DFT results

an O vacancy near the interface of HfO2/SiO2 on Si(001), 0.3 Å into the Si from interface 1, the upper (001) face of Si against SiO2, total charge 0, reaction: among the atoms of Si-Si + HCl, a step that breaks Si-Si, Hf-Cl and O-H and forms Si-H, Si-Cl and Si-H; DFT-HSE06 (remark: one path at one site in one model; a more direct path may be much lower; an end point may not be fully relaxed; more than one step, with one saddle converged; the path dips below its end; not checked against measurements); activation energy for the reverse reaction, E<sub>a</sub>,r: 0.85 eV